DFT results

When a 5-layer stack of GaSe in AbbA BccB AbbA BccB AbbA stacking (site order: bottom to top, uppercase = anion) is calculated with r2SCAN+rVV10 (remark: not checked against measurements), the valence-band maximum (VBM) energy referenced to the upper vacuum level, at a fraction 0.04 of the path from Γ to K is -5.427 eV, the layer 1 character of the valence-band maximum (bottom layer = 1) is 9 %, the layer 2 character of the valence-band maximum (bottom layer = 1) is 25 %, the layer 3 character of the valence-band maximum (bottom layer = 1) is 33 %, the layer 4 character of the valence-band maximum (bottom layer = 1) is 25 % and the layer 5 character of the valence-band maximum (bottom layer = 1) is 9 %.
When the gas-phase dissociative electron attachment e⁻ + CCl2Br2 → CClBr2 + Cl⁻ is calculated with ωB97M-V//ωB97X-D3(BJ) (remark: not checked against measurements), the thermochemical threshold at 0 K is -0.65 eV.
When the gas-phase reaction ZrCp2Cl2 → ZrCpCl2 + Cp is calculated with r2SCAN+rVV10//PBE0-D3(BJ) (remark: not checked against measurements), the ΔH<sub>r</sub>(T = 298 K) is 356.5 kJ/mol.
When a rearranged OH-bearing amorphous InGaZnO<sub>4</sub> surface at an adsorbed HCl coverage of 6.9 nm⁻² (A = 1.16 nm² per surface cell) is calculated with r2SCAN+rVV10 (remark: a rebuilt layer, which a real surface needn't reach; from a provisional projection; one patch of a glass that a learned potential made), the mean ICOHP of the intact back bonds to Ga, In, Zn before the modification (surface O bonded to 1 H of the added atoms) is -5.25 eV and the mean ICOHP of the intact back bonds to Ga, In, Zn after the modification (surface O bonded to 1 H of the added atoms) is -4.26 eV.
When Br on O's site in beta-Ga2O3 [C2/m] (in its lowest form at each charge) is calculated with HSE06 (remark: not checked against measurements), the ΔE^f (q = +1, E<sub>F</sub> = E<sub>v</sub>, hydrostatic, ΔV/V<sub>0</sub> = -1.5%) is 228 meV, the ΔE^f (q = +1, E<sub>F</sub> = E<sub>v</sub>, hydrostatic, ΔV/V<sub>0</sub> = +1.5%) is -223 meV, the E<sub>form</sub>(ε<sub>biax</sub> = -2%) − E<sub>form</sub>(ε<sub>biax</sub> = 0), (001) plane, q = +1, E<sub>F</sub> = E<sub>V</sub> is 307 meV, the E<sub>form</sub>(ε<sub>biax</sub> = +2%) − E<sub>form</sub>(ε<sub>biax</sub> = 0), (001) plane, q = +1, E<sub>F</sub> = E<sub>V</sub> is -178 meV, the change in defect formation energy at -1% strain under uniaxial stress along [100], charge state +1, Fermi level at the VBM is 20 meV and the change in defect formation energy at +1% strain under uniaxial stress along [100], charge state +1, Fermi level at the VBM is -18 meV.
When a surface Si atom (bonded to 4 Si, and to Ti of the adsorbate; 1.6 Å below the adsorbate-free surface's top heavy atom) beside reacted TiI4 (split into I3Ti (on Si) and I (on Si)) on unpassivated silicon (100) in the p(2×2) tilted-dimer structure (surface coverage 0.85 nm⁻²) is calculated with r2SCAN on r2SCAN+rVV10 geometries (remark: other products may be lower), the Q<sub>Bader</sub> of Si (ground state) is -0.17 e and the Bader charge on Si in the core-hole state, including the charge of the hole is -1.48 e.
We ran r2SCAN on a free-standing 0.66 nm thick (111) film of ZrN [Fm-3m] (5 atomic layers, both faces Zr-terminated) (remark: this method missed its lab check on elements' work functions; magnetic here, unlike the bulk, perhaps spuriously) and found that its Φ is 4.14 eV.
When F on O's site in a stack of monoclinic HfO<sub>2</sub>(001) between Ti<sub>3</sub>AlC(001) electrodes (N = 7.5×10¹³ cm⁻², 2.7 Å from the electrode's outermost plane at interface 1, site with 2 Hf and 1 Ti bonds) is calculated with PBEsol (remark: one site in one model; the defect moves or rebonds away from this site; not checked against measurements), the defect formation energy at the electrode Fermi level, referenced to F<sub>2</sub> and O<sub>2</sub> molecules is 0.76 eV.
We ran RPBE//rev-vdW-DF2 on adsorbed SiI<sub>2</sub>OCH<sub>3</sub> on Si-terminated NbSi<sub>2</sub>(10-12) (remark: the same calculation in rev-vdW-DF2 missed its lab check; some starts fell apart, so it may be short-lived) and found that its E<sub>form</sub> relative to CH<sub>4</sub>, H<sub>2</sub>O, SiH<sub>4</sub>, HI and H<sub>2</sub> gases is -0.90 eV.
When a Cl atom (bonded to 3 Rh of the surface) of reacted SiMeCl3 (split into CH3Cl2Si (on Rh) and Cl (on Rh)) on bare Rh(111) (coverage 1.01 per nm²) is calculated with RPBE ΔSCF on r2SCAN+rVV10 geometries (remark: not checked against measurements; other products may be lower), the core-level Cl 2p3/2 binding-energy shift (relative to Cl bonded to Si in gaseous SiMeCl3, after adding the adsorbate-free surface's work function) is -2.49 eV.
We ran r2SCAN+rVV10 on the band of the symmetric Mo-F stretch of F bonded to Mo (mixed with the bend of OH bonded to two Al; one mode per cell) at the reacting site after the step O-MoF5* + H2O → O-MoF4(OH)* + HF (earlier: MoF6 binds at O-H and loses F as HF) on hydroxylated α-Al2O3(0001), with 15.3 bridging OH per nm² (1.4 nm² cell) (remark: the product may have lower forms; less sure, as it couples to atoms that were held) and found that its band composition (share of the assigned motion) is 47 %.
When the gas-phase dissociation B(OiPr) → B + OiPr is calculated with PBE0-D3(BJ)//ωB97X-D3(BJ) (remark: not checked against measurements), the bond dissociation energy D_0 is 6.21 eV.
We ran a mean-field microkinetic model on optB88-vdW//rev-vdW-DF2 (worse than guessing on published processes) on thermal ALD of CoSi2 on Si-terminated CoSi2(111) from Co(EtCp)2, then SiHCl3, then H2 (doses: 10 Pa for 2 s then 100 Pa for 10 s then 100 Pa for 10 s, with 5 s purges) (remark: this model missed its lab check; growth from the precursor alone may be false; the model has no sink for the precursor's carbon, so any that stays limits growth; some by-products' volatility is assumed; unlimited, CVD-like growth from an endless supply of gas, with solid C favoured) and found that its net growth per cycle (GPC) of Co at 300 °C is 0.22 atoms/nm² and its net growth per cycle (GPC) of Si at 300 °C is 0.44 atoms/nm².
We ran r2SCAN on (100) cleavage of PtAl<sub>2</sub> [#225] (CaF2-type) (remark: this method missed its lab check; leaves out plastic flow and lattice trapping) and found that its mode I critical stress intensity factor from the Griffith criterion, minimized over crack-front directions is 0.68 MPa m^0.5 and its Griffith K_Ic for the toughest crack-front direction is 0.69 MPa m^0.5.
We ran PBEsol + non-self-consistent spin-orbit coupling on rescaled r2SCAN geometries on an unsupported 0.76-nm-thick nanosheet with (10-10) faces, made of WC [#187] (thickness: 6 atomic layers, surfaces: nonequivalent, top termination: C, temperature: 300 K, current direction: [0001]) (remark: not checked against measurements; a lower magnetic state may have been missed; functionals differ widely on its moments) and found that its conductance per unit width in the ballistic limit is 9.23 G₀/nm, its ballistic conductance per unit area is 0.949 ×10¹⁵ S/m², its ballistic conductance per area normalized to the bulk value is 3.97 and its (σ/τ)/(σ/τ)_bulk at equal constant τ is 2.65.
We ran binary-encounter-Bethe (BEB) theory on Hartree-Fock orbitals with an ωB97M-V threshold on gaseous pyridine (remark: not checked against measurements) and found that its incident electron energy at maximum ionization cross section is 78 eV.
We ran r2SCAN on InP [#216] (tensile loading in the [221] direction, uniaxial stress state) and found that its deformation energy ΔE at 15% strain in tension is 148.1 meV/atom, its deformation energy ΔE at 17.5% strain in tension is 191.1 meV/atom, its deformation energy ΔE at 20% strain in tension is 235.4 meV/atom and its deformation energy ΔE at 22.5% strain in tension is 279.2 meV/atom.
When aqueous Si–O hydrolysis (cluster: Si(OSiH<sub>3</sub>)(OH)<sub>2</sub>-OSiH<sub>3</sub>, model for: SiO<sub>2</sub>, reagent: H2O, assisting species: NH<sub>3</sub>) (plus 3 explicit H2O, etchant conc. 1 M, proceeding associatively) is calculated with LC-ωPBE-D3(BJ)/SMD//B3LYP-D4 (remark: this method missed its lab check), the ΔG of the reactant complex vs. separated reactants (25 °C) is 7.5 kJ/mol, the Gibbs free energy of the first transition state (Si-O bond formation and H transfer) relative to the separated reactants at 25 °C is 54.4 kJ/mol, the free energy of the adduct intermediate relative to the isolated reactants at 25 °C is 34.4 kJ/mol, the Gibbs free energy of TS2 (Si–O bond cleavage) relative to the separated reactants at 25 °C is 69.1 kJ/mol and the G(product complex) − G(separated reactants) at 25 °C is 20.1 kJ/mol.
We ran RPBE on the asymmetric 48.2° grain boundary (5 -7 1)/(-1 -1 1) (Σ15) in CsCl-type NiAl (remark: not checked against measurements) and found that its grain boundary energy per unit area is 1.07 J/m^2.
When a C atom (bonded to H, 2 C and Ti; one of 10 alike) of gaseous bis(cyclopentadienyl)dimethyltitanium (TiCp2Me2) (free molecule) is calculated with r2SCAN+rVV10, the d_C-H is 1.08 Å, the shortest C–C bond is 1.41 Å, the longest C-C bond distance is 1.42 Å and the d_C-Ti is 2.38 Å.
When a Si dangling bond (backed by two N and one O) near the interface of Si2N2O on Si(001) (3.5 Å into the amorphous Si2N2O from interface 1, total charge 0, reaction: Si-H + HF → Si-F + H2) is calculated with HSE06 (remark: one path at one site in one model; not checked against measurements), the forward reaction barrier is 1.51 eV.
We ran r2SCAN+rVV10//rev-vdW-DF2 on the elementary step *CH + *O → *C + *OH over Ru(10-15) (remark: the same calculation in rev-vdW-DF2 missed its lab check) and found that its activation barrier from reactants adsorbed at infinite separation is 1.22 eV.
When the O self-interstitial complexed with the O self-interstitial in monoclinic HfO<sub>2</sub> [#14] (charge +1, spin 1/2, about C1 symmetry, nucleus: Hf with 8 O at 2.08 to 2.26 Å, 2.21 Å from the atom with the most spin) is calculated with DD-PBE0 on HSE06 geometries, the local spin population from Voronoi analysis is -0.010 electrons.
When Ti migration by the vacancy mechanism in theta-TaN [P-6m2] (path: the lowest for long-range travel within one plane, on Ta's site, paired with a vacancy of Ta) is calculated with PBEsol (remark: not checked against measurements), the lowest eigenvalue of the saddle-point elastic dipole tensor relative to the orientation-averaged ground state (positive for lattice expansion) is -0.6 eV, the middle eigenvalue of ΔP = P<sub>saddle</sub> − ⟨P<sub>ground</sub> state⟩, with ⟨ ⟩ the average over orientations (positive for lattice expansion) is 1.4 eV and the largest principal value of the saddle-point elastic dipole tensor relative to the orientationally averaged ground-state dipole tensor (positive for lattice expansion) is 17.0 eV.
We ran CCSD(T)//ωB97X-D3(BJ) on the gas-phase dissociative ionization e⁻ + AlBr3(SMe2) → AlBr3⁺ + Me2S + 2 e⁻ (remark: not checked against measurements) and found that its thermochemical threshold at 0 K is 11.79 eV.
We ran r2SCAN-D4//ωB97X-D3(BJ) on the gas-phase electron–Si(O)H<sub>2</sub> collision process yielding the SiH<sub>2</sub>⁺ fragment ion, a neutral O atom and 2 free electrons (remark: not checked against measurements) and found that its thermochemical threshold at 0 K is 15.31 eV.
We ran optB88-vdW//r2SCAN+rVV10 on Mo(CO)6 adsorbed on a full inhibitor layer of CF3COOH (bound by CF3COOH + NH2* → C2O2F3* + NH3; 3.4 per nm²), less one molecule per cell, on a-Si<sub>3</sub>N<sub>4</sub> slab terminated by NH<sub>2</sub> (4.3 nm⁻²) and NH (4.3 nm⁻²) (slab cell with a surface area of 1.16 nm²) (remark: not checked against measurements; one patch of a glass that a learned potential made; the slab has a lower form) and found that its E<sub>ads</sub> of the molecule (negative = bound) is -0.84 eV.
When the reaction TiCpCl3* → TiCpCl2* + Cl* on Si-terminated C54-TiSi2(111) is calculated with RPBE//rev-vdW-DF2, the transition-state energy relative to the gas-phase reactant is 1.44 eV.
When the gas-phase dissociative electron attachment e⁻ + TiF2(NH2) → TiF(NH2)⁻ + F is calculated with r2SCAN-D4//ωB97X-D3(BJ) (remark: not checked against measurements), the thermochemical threshold at 0 K is 6.09 eV.
When aniline adsorbed on H-covered Si<sub>0.5</sub>Ge<sub>0.5</sub>(100)-(2×1) in which both atoms of every dimer carry one H each (lateral cell area 1.22 nm², under 10 Pa of gas) is calculated with transition-state theory on optB88-vdW//r2SCAN+rVV10 (remark: not checked against measurements; one random arrangement of the alloy), the log₁₀ of the equilibrium fractional surface coverage of the undissociated molecule at 250 °C, reactions excluded is -7.9.
When F_S + V_S (same atomic plane) in a free-standing 2H-MoS<sub>2</sub> ML is calculated with HSE06 (remark: such sites, shapes and spins missed their lab check), the total spin magnetization for charge state +1 is 0.0 Bohr magnetons, the shortest F–Mo interatomic distance at charge +1 is 2.16 Å, the net Bader charge of F in the +1 charge state is -0.72 e, the total spin magnetization for charge state 0 is 1 Bohr magnetons, the shortest F–Mo interatomic distance at charge 0 is 2.19 Å and the net Bader charge of F in the 0 charge state is -0.73 e.
When a Ca monovacancy in Al<sub>4</sub>Ca [#139] is calculated with r2SCAN + transition-state theory with r2SCAN vibrations (remark: this method missed its lab check on diffusion in compounds; a lower path may exist), the log10 of the defect diffusivity in the basal plane in cm²/s at 300 °C is -26.1.